| Crystal | System | Method | Near-Fermi-level density of states (DOS, window half-width ≈ 0.2 eV) [states/eV per atom] |
|---|---|---|---|
| RhPt2 | (001) film, about 12 Å thick, with Ir for the outermost Pt | LDA | 1.835 |